We ran revPBE+D3(BJ) on a two-dimensional (2D) nanosheet of Ga2TeSe (space group R3m) (1-layer slab) and found that its electron effective mass is 0.16 m_e.
When ZnSnO3 (zinc tin oxide) (space group R32) is calculated with DFT (PBE), the electron effective mass is 0.17 m_e.
We ran WC on MgCd4S4Te (space group I-4m2) and found that its electron effective mass is 0.11 m_e.
We ran DFT (PBEsol) on Cs4CdPb3Br12 (cesium cadmium lead bromide) (space group Im-3m) and found that its electron effective mass is 0.28 m_e.
When In3Ga2AlN6 (space group Cm) is calculated with DFT (r2SCAN), the electron effective mass is 0.14 m_e.
We ran PBE+D3(BJ) on Si2CSn (space group Pmn2_1) and found that its electron effective mass is 0.32 m_e.
We ran DFT (PBEsol) on ScInAlN3 (scandium indium aluminum nitride) (space group P3m1) and found that its electron effective mass is 0.53 m_e.
When Mg4Zn4Te7Se (space group Pm) is calculated with DFT (PBEsol), the electron effective mass is 0.13 m_e.
When a two-dimensional (2D) nanosheet of BiSb3Te6 (space group Cm) (1-layer slab) is calculated with PBE+D3(BJ), the electron effective mass is 0.10 m_e.
We ran DFT (PBE) on TiSnSi2O8 (space group P3m1) and found that its electron effective mass is 1.09 m_e.
We ran rev-vdW-DF2 on a sheet of MgZnI4 (space group P2/m) (2 layers) and found that its electron effective mass is 0.38 m_e.
We ran DFT (PBE) on ZnCd3Se2STe (space group Pm) and found that its electron effective mass is 0.06 m_e.
We ran RPBE on Mg2WMoO8 (magnesium tungsten molybdenum oxide) (space group C2) (remark: doubtful) and found that its electron effective mass is 6.27 m_e.
We ran PBE+D3(BJ) on BiBr3 (bismuth bromide) (space group P-31m) and found that its electron effective mass is 0.50 m_e.
When a two-dimensional (2D) nanosheet of Sb2Se3 (space group Pnma) (1-layer slab) is calculated with PBE+D3(BJ) (remark: doubtful), the electron effective mass is 0.14 m_e.
When CoBr2Cl (space group Cmcm) is calculated with rev-vdW-DF2, the electron effective mass is 1.08 m_e.
We ran DFT (r2SCAN) on Bi2Sb2STe5 (space group Cm) (remark: doubtful: the gap is so narrow that the bands may be inverted) and found that its electron effective mass is 0.20 m_e.
We ran DFT-LDA on a two-dimensional (2D) nanosheet of CuI (copper iodide) (space group P3m1) (1-layer slab) and found that its electron effective mass is 0.30 m_e.
When In2AlP2As (space group Cm) is calculated with DFT (PBE), the electron effective mass is 0.07 m_e.
We ran PBE+D3(BJ) on Mg3CdH2F6 (space group C2/m) and found that its electron effective mass is 1.46 m_e.
When a sheet of Sn2S3Se (space group C2/m) (1 layer) is calculated with PBE+D3(BJ), the electron effective mass is 0.37 m_e.
When CsRb5O6 (cesium rubidium oxide) (space group Imm2) is calculated with PBE+D3(BJ), the electron effective mass is 0.66 m_e.
We ran DFT (r2SCAN) on Cs3RbH4 (space group Pm-3m) and found that its electron effective mass is 0.50 m_e.
When SnGe2SiO8 (space group C2) is calculated with DFT (PBEsol), the electron effective mass is 0.53 m_e.